Within r2SCAN, Co₂Cu₃In₅ (P3m1) is found to have a magnetization M of 0.3 μB/atom.